Computed values

low-density a-InGaZnO4 (ρ = 4.75 g/cm³), O atom (bonded to 1 In, 1 Ga and 1 Zn at 1.77 to 2.14 Å), no defects, quench #3; r2SCAN with semicore states (remark: such values missed their lab check; a learned potential made the glass); ¹⁷O quadrupolar coupling constant C_Q: 4.09 MHz